Calculations on a freestanding sheet of triclinic NbOBr2 (P-1) (number of layers: 2) with TM yield an electron affinity (EA) of 4.82 eV.

Calculations on a (11-20)-oriented surface of rhombohedral CuNiF6 (R-3) (film 4.9 angstroms in thickness) with r2SCAN meta-GGA yield an electron affinity (EA) of 8.63 eV.

With r2SCAN meta-GGA, we obtain for a (100) film of KAuBr3 (about 11 Å thick (on the ordered crystal's own axes), with Cl for the outermost Br) an electron affinity (EA) of 5.06 eV.

Calculations on a (110)-oriented surface of monoclinic SrSbS2I (P21/m) (film 12.6 angstroms in thickness) with r2SCAN meta-GGA yield an electron affinity (EA) of 3.95 eV.

With DFT-LDA, we obtain for a freestanding sheet of Sn2HfSe6 an electron affinity (EA) of 6.18 eV.

Calculations on a (001)-oriented surface of tetragonal InAs (P42/mnm) (film 8.6 angstroms in thickness) with HSEsol yield an electron affinity (EA) of 4.21 eV. Measurements on InAs (F-43m) find an electron affinity of 4.9 eV (300 K).

With DFT (PBEsol), we obtain for a (010)-oriented surface of orthorhombic SrI2 (Pbca) (film 15.2 angstroms in thickness) an electron affinity (EA) of 2.78 eV.

With LAK, we obtain for a freestanding sheet of rhombohedral TaSe2H (R3m) (number of layers: 2) an electron affinity (EA) of 3.58 eV.